With r²SCAN, we obtain for interstitial H in fcc Fe (Fm-3m) a change in total magnetic moment of the cell on adding one H atom of -0.29 Bohr magnetons and a net moment loss −ΔM on addition of one H atom of 0.29 Bohr magnetons.
Calculations on H_i in Co2 Nb3 Ni2 Sn4 V1 (Cmm2, no. 35) with r²SCAN yield a change in total magnetic moment of the cell on adding one H atom of 0.99 Bohr magnetons.
Calculations on H_i in Fe3 Si1 (Pm-3n, no. 223) with r²SCAN yield a change in total magnetic moment of the cell on adding one H atom of 0.04 Bohr magnetons and a net moment loss −ΔM on addition of one H atom of -0.04 Bohr magnetons.
Calculations on H_i in Sb2 Tb1 Y1 (P4/mmm, no. 123) with r²SCAN+rVV10 (remark: 4f moments left out) yield a change in total magnetic moment of the cell on adding one H atom of 0.00 Bohr magnetons.
Calculations on H_i in Bi1 Nb6 Te1 (P4/nmm, no. 129) with r²SCAN yield a change in total magnetic moment of the cell on adding one H atom of 0.00 Bohr magnetons.
Calculations on H_i in Be4 Cu2 Ir1 Pt1 (I4/mmm, no. 139) with r²SCAN yield a change in total magnetic moment of the cell on adding one H atom of 0.00 Bohr magnetons.
Calculations on interstitial H in CaAu4ZnIn (I-4m2) with MS2 yield a change in total magnetic moment of the cell on adding one H atom of 0.00 Bohr magnetons.
With r²SCAN, we obtain for interstitial H in Fe7Pd6 (Pbam) a change in total magnetic moment of the cell on adding one H atom of -0.35 Bohr magnetons and a net moment loss −ΔM on addition of one H atom of 0.35 Bohr magnetons.
With r²SCAN, we obtain for interstitial H in Hf3NbFe4Sn4 (P-43m) a change in total magnetic moment of the cell on adding one H atom of -0.97 Bohr magnetons and a net moment loss −ΔM on addition of one H atom of 0.97 Bohr magnetons.
With r²SCAN, we obtain for H_i in Pd1 Pr2 Sn6 (Cmmm, no. 65) (remark: 4f moments left out) a change in total magnetic moment of the cell on adding one H atom of 0.00 Bohr magnetons.
With r²SCAN, we obtain for interstitial H in YAlSi (Cmcm) a change in total magnetic moment of the cell on adding one H atom of 0.00 Bohr magnetons.
Calculations on H_i in C4 Cr1 Ta3 (R-3m, no. 166) with r²SCAN yield a change in total magnetic moment of the cell on adding one H atom of 0.04 Bohr magnetons.
Calculations on H_i in Ca6 Cu23 (Fm-3m, no. 225) with r²SCAN yield a change in total magnetic moment of the cell on adding one H atom of 0.00 Bohr magnetons.
Calculations on H_i in N5 Nb1 Ti4 (R-3m, no. 166) with r²SCAN yield a change in total magnetic moment of the cell on adding one H atom of 0.00 Bohr magnetons.
Calculations on interstitial H in orthorhombic BeSiN2 (Pna21) with BEEF-vdW yield a change in total magnetic moment of the cell on adding one H atom of 1 Bohr magnetons.
Calculations on H_i in Al1 B4 Ta1 (P6/mmm, no. 191) with r²SCAN yield a change in total magnetic moment of the cell on adding one H atom of 0.00 Bohr magnetons.
Calculations on interstitial H in CoCuAl2 (P4/mmm) with r²SCAN yield a change in total magnetic moment of the cell on adding one H atom of 0.08 Bohr magnetons.
Calculations on H_i in Al3 Ge4 Pt4 (R-3m, no. 166) with r²SCAN yield a change in total magnetic moment of the cell on adding one H atom of 0.00 Bohr magnetons.
Calculations on H_i in Ge4 Na3 Pd4 (I-43m, no. 217) with r²SCAN yield a change in total magnetic moment of the cell on adding one H atom of 0.00 Bohr magnetons.